DFT results

r2SCAN+rVV10 predicts that NaCdBr$_{3}$ (space group R$\bar{3}$) has a nearest neighbours (Cd–Br) of 2.75 Å and a nearest neighbours (Na–Br) of 2.87 Å. r2SCAN gives La$_{2}$YAg$_{5}$ (space group I4/mmm) a nearest neighbours (Ag–Ag) of 3.01 Å, a nearest neighbours (Y–Ag) of 3.01 Å and a nearest neighbours (La–Ag) of 3.11 Å. r2SCAN predicts that TaAu3 (space group P-6m2) has a nearest neighbours (Ta–Au) of 2.84 Å and a nearest neighbours (Au–Au) of 2.94 Å. r2SCAN predicts that Pm2P3N7 (space group C2/c) has a nearest neighbours (P–N) of 1.58 Å and a nearest neighbours (Pm–N) of 2.41 Å. r2SCAN+rVV10 gives Rb2Ag2ZrS4 (space group C222) a nearest neighbours (Zr–S) of 2.43 Å, a nearest neighbours (Ag–S) of 2.57 Å and a nearest neighbours (Rb–S) of 3.47 Å. r2SCAN predicts that Ba$_{7}$AgAu$_{4}$ (space group Cm) has a nearest neighbours (Ba–Au) of 3.24 Å and a nearest neighbours (Ba–Ag) of 3.34 Å. r2SCAN+U predicts that BaCo2SbF8 (space group P-1) has a nearest neighbours (Co–F) of 2.00 Å, a nearest neighbours (Sb–F) of 2.21 Å and a nearest neighbours (Ba–F) of 2.57 Å. r2SCAN predicts that YMg$_{2}$Pd$_{2}$ (space group I4/mmm) has a nearest neighbours (Pd–Pd) of 2.65 Å, a nearest neighbours (Mg–Pd) of 2.68 Å and a nearest neighbours (Y–Pd) of 3.14 Å. r2SCAN predicts that RaCdP2O7 (space group P-1) has a nearest neighbours (P–O) of 1.50 Å, a nearest neighbours (Cd–O) of 2.21 Å and a nearest neighbours (Ra–O) of 2.73 Å. r2SCAN+U gives SrFeF$_{6}$ (space group P$\bar{1}$) a nearest neighbours (Fe–F) of 1.76 Å and a nearest neighbours (Sr–F) of 2.56 Å. r2SCAN+U predicts that Cu$_{2}$NiV$_{3}$(PO$_{4}$)$_{6}$ (space group P1) has a nearest neighbours (P–O) of 1.48 Å, a nearest neighbours (V–O) of 1.81 Å, a nearest neighbours (Ni–O) of 1.95 Å and a nearest neighbours (Cu–O) of 2.02 Å. r2SCAN gives Cr$_{2}$SiB$_{2}$ (space group Cmmm) a nearest neighbours (B–B) of 1.73 Å, a nearest neighbours (Si–B) of 2.12 Å and a nearest neighbours (Cr–B) of 2.16 Å.